DFT results

initially bare 4H-SiC(11-20), after adsorbing 7.5 I per nm², removal of one surface atom as CI4(g), 1.07 nm² cell by HSE06//r2SCAN+rVV10 (remark: not checked against measurements; an upper bound) → removal energy (at the easiest site found, with any ligands taken from the surface) 4.24 eV
hydroxylated α-Al2O3(1-102), with 4.1 terminal OH and 4.1 bridging OH per nm², after adsorbing 0.8 HF per nm², removal of one surface atom as H2O(g), 1.22 nm² cell by r2SCAN+rVV10 (remark: not checked against measurements; an upper bound; the starting surface has a lower form) → removal energy (at the easiest site found, with any ligands taken from the surface) 1.85 eV